Calculated properties

Calculations on a dolomite-type SrSn(BO3)2(0001) slab (half a plane of Sr termination above BO3, from the bulk band edges) with DFT-HSE06 yield an ionization energy of 5.2 eV.
Calculations on the (11-20) surface of BaZn(BO3)F (P-6) (ending in O over O and BaZnBF, from the bulk band edges) with DFT-HSE06 yield an ionization energy of 7.5 eV.